Computed values

- ordered Cs0.5Rb1.5Te [P-4m2]: DFT (PBEsol) elastic tensor component C13 8.41 GPa, elastic tensor component C33 20.16 GPa, elastic tensor component C44 4.66 GPa, Poisson's ratio νH in the Hill approximation 0.317, longitudinal sound speed in the polycrystalline material 2.364 km/s, transverse acoustic velocity vT in polycrystalline form 1.224 km/s
- In4GaAlP2As4 [P1]: r2SCAN meta-GGA enthalpy of formation -0.43 eV/atom